Computed values

Calculations on SiF2CH3(a) → SiFCH3(a) + F(a) on the Ru(0001) facet with harmonic transition-state theory on r2SCAN+rVV10//rev-vdW-DF2 (remark: the same calculation in rev-vdW-DF2 missed its lab check on barriers) yield a log10 k_fwd (s⁻¹) at 200 °C of 1.9, a log10 k_fwd (s⁻¹) at 300 °C of 3.9, a log10 k_fwd (s⁻¹) at 400 °C of 5.3 and a log10 of the site-normalized backward rate constant in s⁻¹ at unit coverages, 300 °C of 9.4.
Calculations on HCO(a) → CH(a) + O(a) on the Mo(110) facet with harmonic transition-state theory on optB88-vdW//rev-vdW-DF2 (remark: the same calculation in rev-vdW-DF2 missed its lab check on barriers) yield a log10 k_fwd (s⁻¹) at 200 °C of 10.6, a log10 k_fwd (s⁻¹) at 300 °C of 11.1, a log10 k_fwd (s⁻¹) at 400 °C of 11.4 and a log10 of the site-normalized backward rate constant in s⁻¹ at unit coverages, 300 °C of -5.7.
Calculations on the elementary step CCCC* → 2C2* on the Rh(111) surface with harmonic transition-state theory on r2SCAN+rVV10//rev-vdW-DF2 (remark: the same calculation in rev-vdW-DF2 missed its lab check on barriers; the slab's lower magnetic state isn't used) yield a log10 k_fwd (s⁻¹) at 200 °C of -3.4, a log10 k_fwd (s⁻¹) at 300 °C of -0.5, a log10 k_fwd (s⁻¹) at 400 °C of 1.5 and a log10 of the site-normalized backward rate constant in s⁻¹ at unit coverages, 300 °C of 0.0.